Computed values

- BiSb3SeTe5 [Cm], sheet, 1 layer: LDA directional harmonic mean hole mass ⟨1/mh*⟩⁻¹ 0.591 m_0
- PbLa₂O₅ [Pbam]: LDA (remark: doubtful) directional harmonic mean hole mass ⟨1/mh*⟩⁻¹ 1.788 m_0